DFT results

CaLaPt4In2 (#187) | r²SCAN | lattice constant a: 4.604 Å | lattice constant c: 9.227 Å | density: 11.65 g/cm³ | mean distance to the nearest neighbour: 2.837 Å | shortest distance between two atoms: 2.744 Å
TiMoSi3C5 (P3m1) | r²SCAN | lattice constant a: 3.134 Å | lattice constant c: 13.41 Å
Ca3Gd4O9 (#146), substitutional Sr on the Ca site (Sr_Ca) (site 3 of 3), 1 in 6 | GGA-PBEsol | lattice constant a: 5.830 Å | lattice constant c: 25.28 Å | mean distance from the doped site to its 3 nearest neighbours: 2.391 Å | change in volume per atom: 1.017 %
TiMoAuAl (#47), substitutional Nb on the Ti site (Nb_Ti), 1 in 8 | r²SCAN | lattice constant a: 3.437 Å | lattice constant b: 4.106 Å | lattice constant c: 4.436 Å | mean distance from the doped site to its 12 nearest neighbours: 2.851 Å | change in volume per atom: 0.521 %